Calculated properties

* free-standing brookite TiO2 nanosheet with (100) faces and 6 cation layers, planes indexed in a 9.2 Å × 5.4 Å × 5.1 Å cell, 3 O → 2 N exchanges at a coverage of 1 per 28 Å² cell on each face: r²SCAN+rVV10 (remark: not checked against measurements; the k-mesh can miss a band edge) Eea relative to the bulk conduction-band edge (mean of both sides) 3.99 eV
* an N dangling bond (backed by three Ga) near the interface of SiO2 on the polar faces of GaN, 1.0 Å into the GaN from interface 2, the N face, (000-1), of GaN against SiO2, total charge 0, reaction: N• + H2 → N-H + H: DFT (r2SCAN) (remark: one path at one site in one model; the reactants have a lower arrangement; not checked against measurements) ETS − EIS 0.38 eV
* gaseous SiMe2(OEt)2⁺, doublet, cation of: diethoxydimethylsilane: ωB97X-D3(BJ) O-Si-O bond angle 115 °
* ThCr2Si2-type LaPd2As2, relaxed using the r2SCAN functional: LAK + Boltzmann transport with a constant mean free path (remark: the same calculation in r2SCAN missed its lab check) apparent carrier conc. n_Hall at 295 K (from magnitude of avg. RH) 1.82 ×10²² cm⁻³, ratio of Hall mobility to mean free path (in nm) at 295 K 1.79 cm2/V·s
* CCHCHC(O)CHC/Mo(110) adsorption system: rev-vdW-DF2 q_Bader(ads) -2.64 e, adsorption-induced work function change at a coverage of one adsorbate per 1.12 nm² -0.31 eV, highest harmonic vibrational frequency of the adsorbate 3065 cm⁻¹
* In-Ga-O in the amorphous phase (In:Ga at. ratio 1:1), Ga atom (bonded to 4 O; 3.84 Å from the defect) at interstitial H (charge -1; as H on metal; nearest metals In at 1.9 Å, In at 2.3 Å, In at 2.7 Å, In at 3.2 Å and Ga at 3.4 Å): HSE06 on r²SCAN geometries (remark: such values missed their lab check; a learned potential made the glass; usually not the lowest form at this charge) ⁷¹Ga QCC (C_Q) 16.0 MHz
* wurtzite GaN co-doped with Li (12.5% of cation sites) and Nb (12.5% of cation sites), zero external stress, random alloy modelled by one Ga36Li6Nb6N48 SQS: HSE06 on r²SCAN+rVV10 geometries (remark: this method missed its lab check) theoretical energy gap (counting any defect levels) 1.1 eV
* O interstitial in low-density amorphous InGaZnO4 (4.75 g/cm³), at a site where it rests at charge 0 as a peroxide ion, with O bonded to Zn at 1.95 Å, In at 2.15 Å, and O bonded to Zn at 2.12 Å, In at 2.29 Å, In at 2.31 Å, Fermi level at the conduction band minimum, against ½O2: DFT (r2SCAN) (remark: a learned potential made the glass; not checked against measurements, and a related check on crystals missed; a single hole may be bound too weakly; one site in one model) formation energy of the defect in the -1 charge state 0.01 eV
* Ti–O bond cleavage in Ti(OH)3-OTi(OH)3 (a cluster model of TiO2) by aqueous NH2OH attacking through its O atom, 3 more waters included explicitly, 1 mol dm⁻³ etchant, proceeds directly with no adduct: r²SCAN-D4/SMD//B3LYP-D4 (remark: this method missed its lab check; rough, as its top isn't a saddle; a lower path may exist; the metal has fewer neighbors than in many solids, so may react far more easily than its film; the metal may hold too few waters; ωB97M-V's barriers on metals are below measured ones; forms with a further bridge, which can be much lower, were left out) Gibbs energy of activation at 25 °C taken as the largest increase from the reactants or any preceding minimum on or off the reaction path 39.6 kJ mol⁻¹, log10(k_Eyring/s⁻¹) per bond at 25 °C with 1 mol/L etchant 5.8
* splitting of CH2OH* into CH2* + OH* on the mixed aluminum/rhodium-terminated RhAl(110) surface: rev-vdW-DF2 (remark: this method missed its lab check) transition-state energy relative to the adsorbed reactant 0.53 eV
* gaseous MoCl4(OMe)⁺, singlet, cation of: tetrachloro(methoxo)molybdenum: ωB97X-D3(BJ) largest ∠Cl–Mo–O 169 °
* PdF2 in Pbca: optB88-vdW//rev-vdW-DF2 (remark: not checked against measurements; counts from a falsely ferromagnetic state of an element; open d shells are described poorly without a U) Gibbs free energy of formation at 200 °C from solid Pd and F2 gas at 1 bar (harmonic approximation) -0.986 eV/atom, Gibbs free energy of formation at 300 °C from solid Pd and F2 gas at 1 bar (harmonic approximation) -0.934 eV/atom, Gibbs free energy of formation at 400 °C from solid Pd and F2 gas at 1 bar (harmonic approximation) -0.883 eV/atom
* free-standing HfO2 slab (parent phase: monoclinic P21/c, orientation: (111), cation layers: 5), 1 O per face in a 49 Å² surface unit cell, each replaced with 2 F: one-shot HSE06 on r²SCAN+rVV10 orbitals and geometries (remark: not checked against measurements) specific surface energy (mean of both faces, relative to the crystal and free HF and H2O at 0 K) 0.6 J m⁻², relative energy (references: monoclinic P21/c bulk, free HF and free H2O, 0 K) 186.4 meV per cation, total-energy change per oxygen atom of the bare film replaced by 2 F, with uptake of HF and release of H2O (exothermic if negative) -2.233 eV, change in ionization potential relative to the bare film (from the bulk VBM, averaged over both surfaces) 0.67 eV
* SiI2N(CH3)2* → N(CH3)2* + SiI2* on Si-terminated tetragonal WSi2(112): harmonic transition-state theory on optB88-vdW//rev-vdW-DF2 (remark: the same calculation in rev-vdW-DF2 missed its lab check on barriers; a pose with a barely broken bond is lower) log10(k_rev/s⁻¹) at 300 °C, per site at unit coverages 9.9
* a single Ru adatom on one layer of pseudomorphic Al on Ru(0001): r²SCAN+rVV10 (remark: not checked against measurements; the added element's arrangement is assumed) adatom migration barrier for hopping in the most favorable direction 0.373 eV
* amorphous In2O3, In atom (bonded to 5 O; 3.83 Å from the defect) at an O vacancy (charge 0; the missing O was bonded to 3 In; nearest metals In at 1.7 Å, In at 2.0 Å, In at 2.6 Å, In at 3.8 Å and In at 3.8 Å): DFT (r2SCAN) (remark: not checked against measurements; a learned potential made the glass; it may ionize in a larger cell; with the core hole its sign may differ) In 1s binding energy shift in the initial-state approximation, relative to the In mean in the pristine film 0.03 eV, defect-induced initial-state shift in the In 1s binding energy of the same atom -0.07 eV
* reaction Ir(C2H4)2(acac)* + O* → Ir(CH3C(O)CC(CH3)O)(C2H4)2* + OH* on Ir(111), acac: acetylacetonate: RPBE//rev-vdW-DF2 (remark: the barrier may be too low, as DFT didn't follow the whole path) activation barrier from reactants adsorbed at infinite separation 1.53 eV
* bare, unpassivated (110) NiAl, intact adsorbed MoF6, surface coverage 1.08 nm⁻²: r²SCAN on r²SCAN+rVV10 geometries (remark: partly dissociated, with a bond stretched by over 18%) adsorbate-modified work function 5.88 eV
* elementary step SiFCH3* → CH3* + SiF* on the Ru/Si-terminated (110) surface of RuSi in the CsCl structure type: rev-vdW-DF2 d(C–Si) at the transition state for the bond being cleaved 2.22 Å, ν‡ (magnitude of the imaginary frequency, fixed slab) 206 cm⁻¹, Q_ads^TS (Bader, net) 0.04 e, zero-point energy contribution to the forward activation barrier -0.03 eV
* the gas-phase dissociative electron attachment e⁻ + SiH3(CH2SiMe3) → SiH3 + CH2SiMe3⁻: B2GP-PLYP-D3(BJ)//ωB97X-D3(BJ) (remark: not checked against measurements) thermodynamic threshold (T = 0 K) 2.92 eV
* formation of the PH⁺/Br⁻ ion pair in electron collisions with free PHBr molecules: CCSD(T)//ωB97X-D3(BJ) (remark: not checked against measurements) thermodynamic threshold (T = 0 K) 9.50 eV
* atomic Br adsorbed on Si-terminated Mo5Si3(110): optB88-vdW//rev-vdW-DF2 (remark: the same calculation in rev-vdW-DF2 missed its lab check) chemisorption or physisorption energy (negative if bound) -3.47 eV, formation energy relative to HBr(g) and H2(g) -1.84 eV
* 2H-WSe2, Cr_{i}: r²SCAN+rVV10 with HSE06 band edges (remark: a lower state may be missing; a further charge may be stable; a charge may not be stable) highest thermodynamically stable charge state 2 e
* NH3(ads) on NH-precovered Rh(111) with a NH areal density of 6.0 × 10^14 cm⁻², supercell area of 1.01 nm²: rev-vdW-DF2 minimum adsorbate–surface N–Rh distance 2.16 Å, N–H bond length in the adsorbate 1.02 Å
* a-Si3N4 surface bearing 4.3 NH2 groups and 4.3 NH groups per nm², inhibitor layer of ethanol (bound by EtOH → C2H5O* + H*, opening a bond of the surface), surface cell area 1.16 nm²: r²SCAN+rVV10 (remark: this method missed its lab check on layers' densities and losses; one patch of a glass that a learned potential made; sensitive to the site; the slab has a lower form; this layer may not form) reaction energy per molecule for raising the grafting density from 0 to 0.9 nm⁻² -1.98 eV
* orthorhombic HfO2(100) slab supported on non-crystalline Al2O3, O atom (bonded to 1 Al at 1.75 Å and 2 Hf at 2.10 to 2.13 Å; at the interface) in a stack: r²SCAN ΔSCF on HSE06 geometries (remark: atoms' shifts narrowly missed their lab check; one small model of the interface) O 1s binding energy shift with respect to the average peak position within the orthorhombic HfO2 -0.06 eV
* SiH3F on Ni/Si-terminated NiSi(111): rev-vdW-DF2 change in zero-point vibrational energy (ZPVE) upon adsorption 0.01 eV, q_Bader(ads) -0.04 e, adsorption-induced work function change at a coverage of one adsorbate per 1.16 nm² 0.21 eV, highest harmonic vibrational frequency of the adsorbate 2192 cm⁻¹
* WN(0001)/w-AlN(0001)/WN(0001) junction in short circuit with W termination of both electrodes, 8-cation-layer film, WN electrodes (NiAs structure) strained to the film's lattice, monodomain, sharp interfaces: r²SCAN+rVV10 (remark: not checked against measurements) zero-field Pz of the mid-film structure (layered hexagonal reference) 137.1 μC/cm², electric displacement at the centre of the film 138.9 μC/cm², through-thickness strain in the middle of the film relative to bulk strained to the same in-plane lattice 0.2 %, average out-of-plane polar cation–anion displacement in the bulk 0.59 Å
* Nb4N3 in I4/mmm, Cu_{Nb}, most stable of the symmetry-inequivalent sites, chemical-potential limits from the pure elements or the onset of spontaneous vacancies, other compounds neglected: RPBE on r²SCAN geometries (remark: not checked against measurements) heat of solution of bulk copper at the Nb-rich limit 2.16 eV, heat of solution of bulk copper at the N-rich limit 0.79 eV
* substitutional tungsten (W_In) near the interface in an amorphous Al2O3-on-In3GaZn2O8 stack, both layers amorphous, 2.5 angstroms inside the In3GaZn2O8 (amorphous) from interface 1: DFT (r2SCAN) (remark: one site in one model; shallow levels aren't counted) lowest-formation-energy charge state across the whole amorphous In3GaZn2O8 band gap 3 e
* α-cristobalite SiO2(101) with 4.9 Si-H per nm², etch step (*O)3SiH + HF(g) → (*O)3SiF + H2(g) (HF replacing H), 1.63 nm² cell: HSE06-D3(BJ)//r²SCAN+rVV10 with a CCSD(T) cluster correction (remark: r2SCAN+rVV10 missed its lab check on barriers) energy barrier from the adsorbed reactants to the transition state 1.74 eV, transition-state energy minus the sum of the isolated reactant energies 1.51 eV, activation energy of the reverse reaction starting from the adsorbed products 3.02 eV
* C dangling bond with three Si neighbors and an added H atom near the polar 4H-SiC/SiO2 interface, C-face (000-1) 4H-SiC under study at interface 2 with SiO2, defect depth 0.9 Å in the 4H-SiC: hybrid DFT (HSE06) (remark: one site in one model; a lower structure may be missing; this method missed its lab check) binding energy (positive if bound) relative to interstitial H 7.0 Å into the 4H-SiC (Fermi level at the VBM of 4H-SiC) 2.66 eV, binding energy (positive if bound) relative to interstitial H 7.0 Å into the 4H-SiC (Fermi level at mid-gap of 4H-SiC) 4.23 eV, binding energy (positive if bound) relative to interstitial H 7.0 Å into the 4H-SiC (Fermi level at the CBM of 4H-SiC) 1.84 eV